Compound; Method; Remark; Result
gallium nitride/InGaN (In fraction 0.125) heterojunction on GaN(0001); HSE06 with spin–orbit coupling; this method failed a lab check: barrier for holes; barrier height for holes going from the first layer to the second layer -0.138 eV
NaTaO3/AgTaO3 on SrHf0.25Ti0.75O3(001); a dielectric-dependent hybrid with spin–orbit coupling; -; "barrier height for holes going from the first layer to the second layer -0.784 eV; calculated bandgap of the first layer 4.21 eV; calculated bandgap of the second layer 3.28 eV"
β-Al₀.₂₅In₀.₂₅Ga₁.₅O₃/β-(Al₀.₇₅In₀.₂₅)₂O₃ heterojunction on β-Al₀.₅Ga₁.₅O₃(2̄01); a dielectric-dependent hybrid with spin–orbit coupling; this method failed a lab check: barrier for holes; barrier height for holes going from the first layer to the second layer 0.135 eV
β-Ga₂O₃/β-Al₀.₇₅In₀.₂₅GaO₃ heterojunction on β-Al₀.₅Ga₁.₅O₃(001); a dielectric-dependent hybrid with spin–orbit coupling; this method failed a lab check: barrier for holes; barrier height for holes going from the first layer to the second layer 0.0177 eV